Computed values

We ran r2SCAN+U on LiNiInF$_{6}$ (space group P4$_{2}$nm) and found that its electrons per atom (filled shells, Ni 3d) is 8.1, its band centre from the valence band top (filled shells, Ni 3d) is -1.32 eV, its electrons per atom (filled shells, In 5s) is 0.4, its band centre from the valence band top (filled shells, In 5s) is -5.25 eV, its electrons per atom (filled shells, In 5p) is 0.5 and its band centre from the valence band top (filled shells, In 5p) is -3.68 eV.
We ran DFT (r2SCAN) on Ca4Ga2Ge5 (space group P2/m) and found that its electrons per atom (filled shells, Ge 4p) is 3.2 and its band centre from the Fermi level (filled shells, Ge 4p) is -2.52 eV.
When ScMn$_{4}$Ga$_{8}$ (space group I4/mmm) is calculated with DFT (r2SCAN), the electrons per atom (filled shells, Ga 4p) is 2.3 and the band centre from the Fermi level (filled shells, Ga 4p) is -3.90 eV.
When Ga$_{2}$Al$_{2}$Sn (space group P4/mbm) is calculated with DFT (r2SCAN), the electrons per atom (filled shells, Sn 5s) is 1.5, the band centre from the Fermi level (filled shells, Sn 5s) is -6.54 eV, the electrons per atom (filled shells, Sn 5p) is 2.2 and the band centre from the Fermi level (filled shells, Sn 5p) is -3.62 eV.